Simulation summary

- ordered Mg2Sn0.75Ge0.25 [#221]: PET-OMAD-S (machine-learned potential) polycrystalline shear wave velocity 2.670 km s⁻¹, elastic Debye temperature θD 303.5 K
- Mg8SnGe3 [Pm-3m]: PBEsol polycrystalline shear wave velocity 3.411 km s⁻¹, elastic Debye temperature θD 397.4 K
- Cs3Br2Cl [#164]: PBEsol polycrystalline shear wave velocity 1.460 km s⁻¹, elastic Debye temperature θD 145.1 K
- PtAu [#123]: PBEsol polycrystalline shear wave velocity 1.423 km s⁻¹, elastic Debye temperature θD 190.9 K
- CaMgO2 [P4/mmm]: PBEsol polycrystalline shear wave velocity 5.246 km s⁻¹, elastic Debye temperature θD 759.1 K
- gamma titanium aluminide: PBEsol polycrystalline shear wave velocity 4.303 km s⁻¹, elastic Debye temperature θD 567.1 K
- GaBP2 [R3m], +3% uniaxial strain along [11-20]: PBEsol polycrystalline shear wave velocity 4.566 km s⁻¹, elastic Debye temperature θD 596.7 K
- ordered Ta0.25Nb0.75P [#5]: PBEsol polycrystalline shear wave velocity 3.932 km s⁻¹, elastic Debye temperature θD 521.4 K
- PtAuCu6 [#225]: PET-OMAD-S (machine-learned potential) polycrystalline shear wave velocity 2.111 km s⁻¹, elastic Debye temperature θD 304.3 K
- Al4P3As [R3m]: PBE polycrystalline shear wave velocity 4.173 km s⁻¹, elastic Debye temperature θD 495.8 K
- ordered ScSb0.25P0.75 [#221]: PBEsol polycrystalline shear wave velocity 3.723 km s⁻¹, elastic Debye temperature θD 455.1 K
- platinum(II) sulfide [#131], biaxial ε∥ = -3%, (001) plane: PBEsol polycrystalline shear wave velocity 1.739 km s⁻¹, elastic Debye temperature θD 225.4 K